## InMe3 adsorbed on aminated monoclinic HfO2(001), with 3.8 bridging NH2 and 3.8 bridging OH per nm², coverage 0.95 per nm², intact
r²SCAN+rVV10 results
remark: the surface is metastable, as it has a lower form
deformation energy of the surface: 0.10 eV
deformation energy of the adsorbate: 0.19 eV
interaction energy of the deformed adsorbate and surface: -1.46 eV
nonlocal dispersion term of the adsorption energy: -0.46 eV

## 2,2,6,6-tetramethyl-3,5-heptanedione (enol) adsorbed on bare Cu(111), associative (non-dissociative) adsorption at 0.67 nm⁻²
r²SCAN+rVV10 results
deformation energy of the surface: 0.04 eV
deformation energy of the adsorbate: 0.12 eV
interaction energy of the deformed adsorbate and surface: -1.17 eV
nonlocal dispersion term of the adsorption energy: -0.76 eV

## SiH2Cl2 adsorbed on germanium (100)-(2×1) with one OH and one H on every dimer, the OH groups lined up on the same side of the row, associative (non-dissociative) adsorption at 0.78 nm⁻²
r²SCAN+rVV10 results
remark: at best metastable, as a reacted form is lower in r2SCAN+rVV10
deformation energy of the surface: 0.22 eV
deformation energy of the adsorbate: 0.75 eV
interaction energy of the deformed adsorbate and surface: -1.54 eV
nonlocal dispersion term of the adsorption energy: -0.30 eV
zero-point energy change on adsorption: 0.04 eV
highest harmonic wavenumber of the adsorbate: 2267 cm-1

## NbCl5 on clean α-Al2O3(0001), associative (non-dissociative) adsorption at 0.73 nm⁻²
r²SCAN+rVV10 results
remark: at best metastable, as a reacted form is lower in r2SCAN+rVV10
deformation energy of the surface: 2.83 eV
deformation energy of the adsorbate: 5.06 eV
interaction energy of the deformed adsorbate and surface: -10.90 eV
nonlocal dispersion term of the adsorption energy: -0.68 eV
zero-point energy change on adsorption: 0.05 eV
highest harmonic wavenumber of the adsorbate: 440 cm-1